* Cu2PdSc4Mg(11-20) surface in R-3m, 11.7 Å thick film: hybrid DFT (HSE06) computed Eg 0.0 eV